## Mg₄Zn₃O₇(100) surface in Cmmm, orthorhombic
the study of adsorption in HSE06 (starting from r2SCAN's structures) results
H₂O adsorption energy (HSE06): -0.50 eV

## AgS₂O₇ (silver(II) disulfate) in C2/c, monoclinic, (110) surface
the study of adsorption in HSE06 (starting from r2SCAN's structures) results
H₂O adsorption energy (HSE06): -0.48 eV

## kotoite-type cadmium orthoborate(101) surface
the study of adsorption in HSE06 (starting from r2SCAN's structures) results
H₂O adsorption energy (HSE06): -0.68 eV

## K₂Ag₈MnAl₅F₂₈(001) surface in P4/m, tetragonal, slab: large
the study of adsorption in HSE06 (starting from r2SCAN+rVV10's structures) results
remark: on one of two sides that nearly tie
H₂O adsorption energy (HSE06): -0.74 eV

## MgO in Fm-3m, (100) surface
the study of adsorption in HSE06 (starting from r2SCAN's structures) results
H₂O adsorption energy (HSE06): -0.45 eV